Computed values

crystal	symmetry	system	method	remark	result
Ta2SiS2	-	2D slab	LDA	-	DOS near EF (about ±0.2 eV) 0.359 states/eV per atom
WP	P63/mmc	at 10 GPa	PBE	-	DOS near EF (about ±0.2 eV) 0.369 states/eV per atom; relative enthalpy ΔH (vs. WC-type) 67.60 meV per atom
BaLu2Ti	P-6m2	-	PBE	-	DOS near EF (about ±0.2 eV) 1.160 states/eV per atom; average Fermi velocity 2.726 10⁵ m/s
LaZn2	P6/mmm	at 4 GPa	PW91	-	DOS near EF (about ±0.2 eV) 0.706 states/eV per atom; average Fermi velocity 4.572 10⁵ m/s
K2NiF4-type Sr2MoO4	-	+2.4% uniaxial strain along [110]	WC	-	DOS near EF (about ±0.2 eV) 0.386 states/eV per atom
W3MoN4	P3m1	-	PBEsol	-	DOS near EF (about ±0.2 eV) 0.658 states/eV per atom
CuZnCl4	P-4m2	-	PBE+D3(BJ)	-	DOS near EF (about ±0.2 eV) 0.600 states/eV per atom; spin polarization near the Fermi level -53.16 %; largest local spin magnetic moment μ_spin 0.469 μB
NbSSe	R3m	-	PBE+D3(BJ)	-	DOS near EF (about ±0.2 eV) 0.886 states/eV per atom; average Fermi velocity 2.316 10⁵ m/s
cubic SrMoO3	Pm-3m	-	r²SCAN+SOC	-	DOS near EF (about ±0.2 eV) 0.352 states/eV per atom
HfN	P63/mmc	at 15 GPa	LAK	-	DOS near EF (about ±0.2 eV) 0.236 states/eV per atom
PtCuAl	P3m1	at 9 GPa	LAK	-	DOS near EF (about ±0.2 eV) 0.417 states/eV per atom; average Fermi velocity 7.417 10⁵ m/s
TaWCr2P4	Amm2	-	r2SCAN	-	DOS near EF (about ±0.2 eV) 0.384 states/eV per atom
Mo2BC	I-4m2	+2% biaxial strain in the (001) plane, other dimensions held	PBEsol	-	DOS near EF (about ±0.2 eV) 0.477 states/eV per atom; avg. in-plane stress (+ = tension) 13.89 GPa
Ag5CuSn2	Pmm2	-	WC	-	DOS near EF (about ±0.2 eV) 0.284 states/eV per atom
NbGe2	I4/mmm	-	LDA	-	DOS near EF (about ±0.2 eV) 0.320 states/eV per atom; average Fermi velocity 6.855 10⁵ m/s
YbTiWO6	P4mm	-	PBEsol	-	DOS near EF (about ±0.2 eV) 0.776 states/eV per atom
WPtSe4	P3m1	on the lattice of WSnSe4	r²SCAN+rVV10	-	DOS near EF (about ±0.2 eV) 0.200 states/eV per atom
LuN	Fm-3m	-	WC	-	DOS near EF (about ±0.2 eV) 0.038 states/eV per atom
Co2NiSi6	I4/mmm	-1% uniaxial strain along [110]	PBE	-	DOS near EF (about ±0.2 eV) 0.255 states/eV per atom; total energy per atom referenced to zero strain 0.563 meV per atom; σ (uniaxial, tension positive) -1.340 GPa
Ru2GeSi	P4/mmm	-	PBEsol	-	DOS near EF (about ±0.2 eV) 0.151 states/eV per atom; average Fermi velocity 8.613 10⁵ m/s
PbTi2NbO6	P4/mmm	-	PBE	-	DOS near EF (about ±0.2 eV) 0.727 states/eV per atom
Pb5C4Ge	R3m	-	MS2	-	DOS near EF (about ±0.2 eV) 0.192 states/eV per atom
Co2SiGe	P4/mmm	+2% uniaxial strain along [110]	r2SCAN	-	DOS near EF (about ±0.2 eV) 0.239 states/eV per atom; average Fermi velocity 6.247 10⁵ m/s; spin polarization near the Fermi level 5.40 %; largest local spin magnetic moment μ_spin 0.973 μB
VMo3N4	P-3m1	-	LAK	-	DOS near EF (about ±0.2 eV) 0.416 states/eV per atom
CoNiAl	F-43m	-	PBEsol	-	DOS near EF (about ±0.2 eV) 1.658 states/eV per atom; average Fermi velocity 1.661 10⁵ m/s; spin polarization near the Fermi level -71.54 %; largest local spin magnetic moment μ_spin 1.306 μB
Heusler MnRh2Ge	Fm-3m	-	PBE	-	DOS near EF (about ±0.2 eV) 0.506 states/eV per atom; average Fermi velocity 3.883 10⁵ m/s; spin polarization near the Fermi level 10.58 %; largest local spin magnetic moment μ_spin 3.644 μB
Be	P63/mmc	-	PBE	-	DOS near EF (about ±0.2 eV) 0.057 states/eV per atom
CoAg3	P-6m2	+2% biaxial strain in the (0001) plane	PBE	-	DOS near EF (about ±0.2 eV) 0.748 states/eV per atom; average Fermi velocity 4.325 10⁵ m/s; spin polarization near the Fermi level -58.94 %; largest local spin magnetic moment μ_spin 1.873 μB; avg. in-plane stress (+ = tension) 3.388 GPa
GaAl2	I4/mmm	-	PBE+D3(BJ)	doubtful	DOS near EF (about ±0.2 eV) 0.359 states/eV per atom
AuCuV2Te4	P-6m2	-	PBE	-	DOS near EF (about ±0.2 eV) 0.924 states/eV per atom; spin polarization near the Fermi level 91.80 %; largest local spin magnetic moment μ_spin 2.033 μB
CuInO2	Cmc21	at 2.5 GPa	revTPSS	-	DOS near EF (about ±0.2 eV) 0.211 states/eV per atom
MoSiC2	P3m1	+1.5% uniaxial strain along [0001]	SCAN	-	DOS near EF (about ±0.2 eV) 0.273 states/eV per atom; average Fermi velocity 3.824 10⁵ m/s